Computed values

## CdZnS2, (110) thin film, about 10 Å thick ({21-30} on the underlying hexagonal axes), with Te for the outermost S
HSE06 results
CBM depth below vacuum: 3.75 eV

## Ba2NbN3 [C2/c], (001) facet, 19.7 Å film
r2SCAN results
CBM depth below vacuum: 1.54 eV

## Pb2SO4F2 [C2/c], (001) facet, 12.3 Å film
r2SCAN results
CBM depth below vacuum: 1.61 eV

## Pb6Se5Te [P-3m1], (10-10) facet, 11.3 Å film
HSE06 results
CBM depth below vacuum: 3.94 eV

## MgPb3S3Se [Cm], (010) facet, 10.2 Å film
HISS results
CBM depth below vacuum: 3.77 eV

## InGaS2 [P6_3mc], two-dimensional structure, 1 layer
r2SCAN+D4 results
remark: doubtful
CBM depth below vacuum: 4.36 eV

## ScSe2, two-dimensional structure
PBEsol results
CBM depth below vacuum: 4.46 eV

## Sb3AsSe6 [P21/m], sheet, 2 layers
HSE06+D3 results
CBM depth below vacuum: 4.40 eV

## CsSrBiBr6 [P312], (11-20) surface, 15.3 Å film
PBEsol results
CBM depth below vacuum: 3.70 eV

## RbNbCl6 [R-3m], (11-20) facet, 4.8 Å film
HSE06 results
CBM depth below vacuum: 4.74 eV

## Li2S [P6_3/mmc], (11-20) facet, 5.8 Å film
LDA results
CBM depth below vacuum: 2.35 eV

## RbLi2InCl6 [R-3], (11-20) facet, 12.7 Å film
r2SCAN+rVV10 results
CBM depth below vacuum: 3.70 eV

## Na2BaSiSe4 [I-42m], (100) facet, 11.1 Å film
HSE12s results
CBM depth below vacuum: 3.25 eV

## RbSiH3 [P2_1/m], (010) facet, 13.4 Å film
LDA results
CBM depth below vacuum: 1.89 eV

## KRuTeO6 [P312], (11-20) facet, 10.4 Å film
HSE06 results
remark: not the ground state
CBM depth below vacuum: 5.84 eV

## LiBeAs [P6_3mc], (11-20) facet, 5.8 Å film
HSE06 results
CBM depth below vacuum: 3.73 eV